Simulation summary

At the EAM (force field) level, orthorhombic Co₈NiPd in Pmmm ((1,1) superlattice) shows a shear modulus (Hill average) of 59.43 GPa, a Young's modulus (Hill average) of 160.2 GPa, a Poisson's ratio (Hill average) of 0.348, a longitudinal speed of sound in a polycrystal of 5.281 km/s, a transverse speed of sound in a polycrystal of 2.552 km/s and an elastic Debye temperature of 377.4 K.

According to PET-MAD-S 1.6 (machine-learned potential), triclinic ordered CuIn₀.₅Al₀.₅STe₀.₅Se₀.₅ in P1 ((1,1) superlattice) has a shear modulus (Hill average) of 25.31 GPa, a Young's modulus (Hill average) of 66.98 GPa, a highest zone-centre vibration of the computed cell of 404.5 cm⁻¹, a Poisson's ratio (Hill average) of 0.323, a longitudinal speed of sound in a polycrystal of 4.420 km/s and a transverse speed of sound in a polycrystal of 2.259 km/s.

According to PET-OMat-S (machine-learned potential), LaAu4In in F-43m has a shear modulus (Hill average) of 14.64 GPa, a Young's modulus (Hill average) of 41.79 GPa, an elastic constant C11 of 104.0 GPa, an elastic constant C12 of 90.43 GPa, an elastic constant C44 of 24.30 GPa and a highest zone-centre vibration of the computed cell of 179.4 cm⁻¹.

At the MACE-MPA-0 (machine-learned potential) level, monoclinic NbMoAs₄ in P2/m ((1,1) superlattice) shows a shear modulus (Hill average) of 84.40 GPa, a Young's modulus (Hill average) of 213.8 GPa, a Poisson's ratio (Hill average) of 0.267, a longitudinal speed of sound in a polycrystal of 5.867 km/s, a transverse speed of sound in a polycrystal of 3.310 km/s and an elastic Debye temperature of 421.8 K.

At the MACE-MPA-0 (machine-learned potential) level, tetragonal In₃P₂As in I4̄m2 shows a shear modulus (Hill average) of 26.14 GPa, a Young's modulus (Hill average) of 69.01 GPa, an elastic constant C11 of 105.0 GPa, an elastic constant C12 of 33.55 GPa, an elastic constant C13 of 52.76 GPa and an elastic constant C33 of 86.84 GPa.

At the PET-OMat-S (machine-learned potential) level, tetragonal HfTaMn₂ in P4/mmm shows a shear modulus (Hill average) of 71.08 GPa, a Young's modulus (Hill average) of 188.8 GPa, an elastic constant C11 of 334.6 GPa, an elastic constant C12 of 109.5 GPa, an elastic constant C13 of 107.5 GPa and an elastic constant C33 of 328.7 GPa.

At the PET-OMat-S (machine-learned potential) level, monoclinic Ni₄In₃Sn₃ in P2/c ((2,2) superlattice) shows a shear modulus (Hill average) of 29.21 GPa, a Young's modulus (Hill average) of 78.95 GPa, a Poisson's ratio (Hill average) of 0.352, a longitudinal speed of sound in a polycrystal of 3.905 km/s, a transverse speed of sound in a polycrystal of 1.868 km/s and an elastic Debye temperature of 236.2 K.

At the MACE-MPA-0 (machine-learned potential) level, BaSrSe4Te2 in P21 (2 + 2 superlattice) shows a shear modulus (Hill average) of 12.45 GPa, a Young's modulus (Hill average) of 32.68 GPa, a Poisson's ratio (Hill average) of 0.312, a longitudinal speed of sound in a polycrystal of 2.886 km/s, a transverse speed of sound in a polycrystal of 1.508 km/s and an elastic Debye temperature of 161.3 K.